crystal, case, theory, remark, result
transition state of the gas-phase protolysis Rh(EtCp)(chd) + PH3 → Rh(PH2)(chd) + EtCpH, "singlet path; EtCpH: 1-ethylcyclopentadiene, chd: 1,3-cyclohexadiene", ωB97X-D3(BJ), -, d(Rh–C) of the breaking bond 2.26 Å; bond order (Mayer) of the Rh–C bond undergoing cleavage 0.75; d(H–P) of the breaking bond 1.71 Å; bond order (Mayer) of the H–P bond undergoing cleavage 0.46; incipient Rh–P bond distance 2.26 Å; Mayer bond order of the forming Rh-P bond 0.84
clean GaAs(110), "N atom (in H3N2; bonded to 2 H and N, and to Ga of the surface) of the adsorbed product of the step N2H4 → NHNH2* + H* (N2H4 dissociates at a bond to H), adsorption density 0.74 nm⁻²", PBEsol ΔSCF on r2SCAN+rVV10 geometries, not checked against measurements; the product may have lower forms, ΔBE(N 1s) vs. N bonded to 2 H and N in N₂H₄(g) -0.73 eV
Ti diffusion along the coincidence interface of Ru(0001) with two sheets of graphene, "13:16 surface unit cell match, twist angle 13.9°, graphene strain -1% and -1%", r2SCAN+rVV10, the same calculation in r2SCAN missed its lab check; an idealized interface, "Q along [21̄1̄0] (formation + migration) 3.25 eV; Q along [011̄0] (formation + migration) 3.25 eV; minimum activation energy over directions, referenced to bulk diffusion -2.03 eV; difference between grain-boundary and bulk activation energies plus segregation energy (lowest-barrier direction) -2.96 eV"
N vacancy close to the GaN(0001)/HfO₂ interface, "GaN side of interface 2, the N-face (0001̄) of GaN facing HfO₂, 0.9 Å in, 3 Ga and 1 Hf neighbours", DFT-HSE06, one site in one model, net spin magnetic moment in charge state +1 0.00 Bohr magnetons; shortest Ga-Ga distance across the vacancy in charge state +1 2.81 Å
"tetragonal P42/nmc phase of Hf₀.₅Zr₀.₅O₂ with La on 6.25% of the cation sublattice, 1.56% of O sites vacant for charge compensation and a further 1.56% vacant without compensation", "cell and ions relaxed to zero stress, single Hf₁₅Zr₁₅La₂O₆₂ SQS cell", r2SCAN+rVV10, "not checked against measurements; the tetragonal cell is distorted, and is tetragonal only on average", smallest of the three pseudocubic lattice parameters 5.103 Å; b_pc (a_pc ≤ b_pc ≤ c_pc) 5.110 Å; largest pseudocubic lattice parameter 5.195 Å
pristine tungsten (110) substrate, "C atom (in C5H7O2; bonded to H and 2 C, and to W of the surface) of the adsorbed product of the step Cu(acac)2 → Cu(acac)* + acac*, adsorption density 0.88 nm⁻²", PBEsol ΔSCF on r2SCAN+rVV10 geometries, not checked against measurements; the product may have lower forms, XPS chemical shift of C 1s vs. C bonded to 4 H in CH₄(g) (adsorbate-free surface work function added) -1.60 eV
"free-standing HfO₂ slab (parent phase: polar orthorhombic Pca21, orientation: (101), cation layers: 8)", "polar axis: c, adsorbed HF: 3 per face, cell area: 36 Å²", LDA on r2SCAN+rVV10 geometries, not checked against measurements; includes the effect of the field from its faces' net charge; it may have no barrier to the lower form; only metastable, "slab energy in excess of the bulk crystal and free HF at 0 K, divided by the total area of both surfaces -0.729 J/m²; ΔE vs. bulk m-phase (P21/c) and free HF at 0 K -158.4 meV per cation"
"wurtzite AlN alloyed with Li and Ti at 8.33% and 16.7% of the cation sites, respectively", "zero external stress, single Al₃₆Ti₈Li₄N₄₈ SQS cell, concerted ferroelectric switching via layered hexagonal geometry", HSE06 on r2SCAN+rVV10 geometries, not checked against measurements, ferroelectric switching energy barrier 90.7 meV per formula unit
"Si₂H₆* → SiH₃SiH₂* + H* on tetragonal MoSi₂(112), Si-terminated, 2.4 (CH₃)₃CN nm⁻² precoverage", surface cell area 1.65 nm², harmonic transition-state theory on RPBE//rev-vdW-DF2, -, "base-10 logarithm of the per-site reverse rate constant in s⁻¹ at 300 °C and unit coverages 0.4; log₁₀ of the reaction probability per gas-surface collision at 300 °C, without blocking by the layer -17.0"
glassy SnO₂, "one Ne atom, at one cell's bottleneck, in a ring of 4 Sn and 4 O atoms, centred 0.65 Å from the nearest atom of the undisturbed glass, closest contact Ne to O 2.18 Å", r2SCAN+rVV10, a learned potential made the glass; bonds of the glass change, hop distance over the barrier 2.4 Å; maximum net displacement of a glass atom in the jump over the barrier 1.0 Å; E_TS − E(shallower site) for that single hop at coarser settings 0.08 eV; saddle-point energy of that single hop relative to its lower-energy endpoint (lower-precision settings) 0.61 eV
Si3N4 on Si(001), "Si atom (bonded to 1 N at 1.63 Å, 1 H at 1.83 Å and 2 Si at 2.41 to 2.48 Å; bonded to the added H; 0.6 Å into the Si from the interface) at interstitial H (charge +1; 2.2 Å into the Si from the interface) in a stack", PBEsol ΔSCF on HSE06 geometries, atoms' shifts narrowly missed their lab check; one small model of the interface; the frozen core made Si's shifts 12% too large in test molecules, defect-induced shift in the Si 2p binding energy of the same atom 0.87 eV; ΔE_B^initial(Si 2p) vs. the same atom without the defect 0.86 eV; final-state relaxation contribution to the Si 2p BE shift vs. the same atom with no defect 0.01 eV
Si, "interstitial Be atom, charge +1, spin 1/2, about D3d symmetry, nucleus: Si with 4 Si at 2.35 to 2.37 Å, 4.47 Å from the atom with the most spin, mean of 6 alike", PBEsol on HSE06 geometries, the isotropic part lacks core polarization, ²⁹Si isotropic hf coupling (A_xx + A_yy + A_zz)/3 -22.0 MHz; A_dip(²⁹Si) (A∥ = A_iso + 2A_dip) 0.30 MHz